Simulation summary

non-polar orthorhombic (Pbcn) Hf0.5Zr0.5O2 with Y on 6.25% of the cation sites and W on 3.12% of the cation sites (stress-free, one quasi-random Zr15Hf14Y2WO64 cell) was studied in r²SCAN (remark: not checked against measurements), where its shortest edge of the pseudocubic cell equals 4.965 Å, its middle edge of the pseudocubic cell equals 5.238 Å and its longest edge of the pseudocubic cell equals 5.744 Å.